Within r²SCAN+rVV10, a surface Zn atom (bonded to 3 O, and to S of the adsorbate; 1.5 Å below the adsorbate-free surface's top heavy atom; one of 2 alike) beside reacted H2S (split into SH (on Zn) and H (on O)) on bare, unpassivated amorphous InGaZnO4 (coverage 0.86 per nm²) (remark: one small patch, and a learned potential made the glass; other products may be lower) is found to have a shortest Zn–O bond length of 1.90 Å, a maximum bond distance r_max(Zn–O) of 2.06 Å and a zinc–sulfur bond distance to the adsorbate of 2.33 Å.
A surface Zn atom (bonded to 3 O, and to O of the adsorbate; 1.3 Å below the adsorbate-free surface's top heavy atom) beside intact adsorbed MeOH on hydroxylated (0001) slab of wurtzite ZnO (bridging OH: 5.6 nm⁻²) (coverage 0.92 per nm²) was studied in r²SCAN+rVV10 (remark: the slab has an unscreened polarization field; a bond of the surface opens), where its shortest Zn–O bond length equals 1.96 Å, its maximum bond distance r_max(Zn–O) equals 1.98 Å and its zinc–oxygen bond distance to the adsorbate equals 2.04 Å.